ZrCl4 on the Si(100)-(2×1):Br surface, one Br on every dimer atom (coverage 0.85 per nm², intact) was studied in RPBE-D3//r2SCAN+rVV10 (remark: not checked against measurements), where its Ead (negative values indicate attraction to the surface) equals -0.32 eV.
HCOOH adsorbed on a (0001) ruthenium surface already carrying 2.5 acetylacetonate groups per square nanometer (1.59 nm² cell, acac: acetylacetonate) was studied in r2SCAN+rVV10//rev-vdW-DF2 (remark: the same calculation in rev-vdW-DF2 missed its lab check on clean surfaces), where its adsorption energy, with more negative values meaning stronger binding equals -0.87 eV.